First-principles data

Compound & System & Functional & Remark & Change in transition-state energy from the clean surface, with both energies relative to the gas [eV] \\
\hline
reaction Ru(dmpd)2* + O* → Ru(CH3C(CH2)CHC(CH2)CH2)(dmpd)* + OH* on Ru(10-15) precovered with 5.9 O per nm² & 1.69 nm² cell, dmpd: 2,4-dimethylpentadienyl & RPBE//rev-vdW-DF2 & the layer rearranges into a higher form than its reference, and a lower one may exist; the search may have missed a lower arrangement of the layer; it binds differently on the clean surface; the clean surface's cell may differ in width & 2.09 \\
Si3H8* → SiH3SiH2* + SiH3* on I-precovered, Si-terminated NbSi2(10-12) (5.2 I/nm²) & 1.53 nm² cell & r²SCAN+rVV10//rev-vdW-DF2 & the same calculation in rev-vdW-DF2 missed its lab check on clean surfaces' barriers; DFT didn't follow the whole path; it binds differently on the clean surface; the clean surface's value is doubtful & 2.00 \\
reaction Ir(C2H4)2(acac)* → Ir(C2H4)(acac)* + C2H4* on Ir(111) precovered with 5.0 C2H5 per nm² & 1.61 nm² cell, acac: acetylacetonate & rev-vdW-DF2 & this method missed its lab check on clean surfaces' barriers; DFT didn't follow the whole path; it binds differently on the clean surface; the clean surface's value is doubtful & 3.27 \\
N2H4(ad) → NH2NH(ad) + H(ad) on Cp/Mo(321) (Cp precoverage 2.4 × 10¹⁴ cm⁻²) & 1.67 nm² cell & optB88-vdW//rev-vdW-DF2 & the same calculation in rev-vdW-DF2 missed its lab check on clean surfaces' barriers; the layer has a lower arrangement that the search missed; the clean surface's cell may differ in width & 0.07 \\
the reaction Cu(hfac)(cod)* → Cu(hfac)* + cod* on Al-terminated θ-CuAl2(001) precovered with 3.8 C2H5 per nm² & 1.83 nm² cell, cod: 1,5-cyclooctadiene, hfac: hexafluoroacetylacetonate & RPBE//rev-vdW-DF2 & the surface itself rearranges; the layer rearranges into a higher form than its reference, and a lower one may exist; it binds differently on the clean surface; further bonds break past the saddle & 1.90 \\
decomposition of Co(CH2CHCH2)(CO)3* to Co(CH2CHCH)(CO)3* + H* over Co/Si-terminated CoSi(100) in the presence of preadsorbed atomic iodine (5.1 atoms/nm²) & 1.56 nm² cell & rev-vdW-DF2 & this method missed its lab check on clean surfaces' barriers; it binds differently on the clean surface & 2.79 \\
the reaction NiCp(NO)* → Ni(Cp)* + NO* on Ni-terminated δ-Ni2Si(100) (axes b < a < c) precovered with 13.4 Si per nm² & 1.05 nm² cell & optB88-vdW//rev-vdW-DF2 & the same calculation in rev-vdW-DF2 missed its lab check on clean surfaces' barriers; it binds differently on the clean surface & -0.03 \\
(CH3)2NNH2* dissociation to CH3N(CH2)NH2* and H* on Rh(111) with 1.9 preadsorbed methylcyclopentadienyl groups per nm² & 1.57 nm² cell & rev-vdW-DF2 & this method missed its lab check on clean surfaces' barriers; the clean surface's cell may differ in width & 0.45 \\
the reaction MoO2Cl2* + Si* → MoO2Cl* + SiCl* on Si-terminated Mo3Si(110) precovered with 8.9 Si per nm² & 1.35 nm² cell & rev-vdW-DF2 & this method missed its lab check on clean surfaces' barriers; the surface itself rearranges; the layer rearranges into a higher form than its reference, and a lower one may exist; a lower path, on which other bonds change too, may exist; further bonds break past the saddle & 0.72 \\
SiH3CH3* → SiH2CH3* + H* on Si-terminated CoSi2(111) with 4.0 Cp nm⁻² preadsorbed & 1.49 nm² cell & optB88-vdW//rev-vdW-DF2 & the same calculation in rev-vdW-DF2 missed its lab check on clean surfaces' barriers; the layer has a lower arrangement that the search missed; the barrier may be too high, as the path starts above the reactants' lowest state; the saddle is mainly another motion than the bond's breaking; the clean surface's cell may differ in width; it binds differently on the clean surface & 0.72 \\
reaction MoH2Cp2* → MoHCp2* + H* on Si-terminated tetragonal MoSi2(112) precovered with 7.3 H per nm² & 1.65 nm² cell & optB88-vdW//rev-vdW-DF2 & the same calculation in rev-vdW-DF2 missed its lab check on clean surfaces' barriers; the surface itself rearranges; the clean surface was searched harder than the layer; the clean surface's value is doubtful & 0.19 \\
dissociation of adsorbed Si3H8 into adsorbed SiH3SiHSiH3 and adsorbed H on the Si-terminated (011) surface of IrSi (b < a < c setting) precovered with 5.1 F per nm² & 1.57 nm² cell & optB88-vdW//rev-vdW-DF2 & the same calculation in rev-vdW-DF2 missed its lab check on clean surfaces' barriers; the saddle is mainly another motion than the bond's breaking; the clean surface's value is doubtful & -0.30 \\
bond scission SiH3CH3* → CH3* + SiH3* on Si-terminated MnP-structure RhSi(011) (b < a < c) bearing 12.6 Si per nm² & 1.58 nm² cell & RPBE//rev-vdW-DF2 & the search may have missed a lower arrangement of the layer; it binds differently on the clean surface & -0.18 \\
the reaction Al(CH3CH(CH2)CH3)3* → Al(CH3CH(CH2)CH3)2* + CH3CH(CH2)CH3* on Al-terminated RuAl(100) precovered with 13.6 O per nm² & 1.61 nm² cell & RPBE//rev-vdW-DF2 & the layer has a lower arrangement that the search missed; the saddle has no imaginary mode on a rigid slab; the surface itself rearranges; the layer rearranges into a lower form than its reference; the search may have missed a lower arrangement of the layer; may include a further rebuilding of the surface; the clean surface was searched harder than the layer; it binds differently on the clean surface & -0.71 \\
the reaction Ti(N(CH3)2)3(Cp)* → Ti(cyclo[CCHCHCHCH])(N(CH3)2)3* + H* on Si-terminated C54-TiSi2(111) precovered with 7.7 CH3 per nm² & 1.82 nm² cell & r²SCAN+rVV10//rev-vdW-DF2 & the same calculation in rev-vdW-DF2 missed its lab check on clean surfaces' barriers; the barrier may be too high, as the path starts above the reactants' lowest state; the surface itself rearranges; the layer rearranges into a higher form than its reference, and a lower one may exist; the clean surface was searched harder than the layer; it binds differently on the clean surface & 2.34 \\
the reaction NH2* → NH* + H* on Ru/Si-terminated CsCl-type RuSi(110) precovered with 14.4 Si per nm² & 0.97 nm² cell & rev-vdW-DF2 & this method missed its lab check on clean surfaces' barriers & -0.64 \\